Calculated properties

Compound  Case  Method  Remark  Result
bare Ru(0001)  tetrakis(dimethylamido)hafnium adsorbed on a full inhibitor layer of butyltrihydroxysilane (bound by Si(nBu)(OH)3 → SiC4H11O3* + ½ H2; 5.1 per nm²), less one molecule per cell,, 1.57 nm² cell  r²SCAN+rVV10  the reference layer relaxed to a lower form  shortest H(molecule)–H(inhibitor) distance 2.27 Å; vertical distance of the precursor's Hf above the undisturbed layer's highest heavy atom 2.7 Å; q_Bader of the adsorbed molecule 0.02 e
clean (111) surface of copper  bis(ethylcyclopentadienyl)ruthenium adsorbed on a full inhibitor layer of octylphosphonic acid (bound by OctPO3H2 → PC8H18O3* + ½ H2; 5.4 per nm²), 1.48 nm² of surface per supercell  r²SCAN+rVV10  -  shortest H(molecule)–H(inhibitor) distance 2.27 Å; vertical distance of the precursor's Ru above the undisturbed layer's highest heavy atom 3.3 Å; q_Bader of the adsorbed molecule 0.01 e